Calculated properties

single HCl molecule on free-standing 1L h-BN with a triangular N-centred four-atom vacancy whose 6 edge atoms are replaced by O, at the transition state for passing through; r2SCAN+rVV10; wavenumber of the guest's highest vibration in the harmonic approximation (sheet immobilised): 2891 cm^-1; harmonic wavenumber ν̃ of the 2nd highest guest mode (rigid membrane): 466 cm^-1; harmonic frequency of the adsorbate's 3rd highest mode (substrate held fixed): 347 cm^-1; 4th highest harmonic frequency from the guest-only partial Hessian: 261 cm^-1; 5th highest harmonic frequency from the guest-only partial Hessian: 192 cm^-1; imaginary frequency ν$_i$ of the reaction-coordinate mode (fixed membrane): 117 cm^-1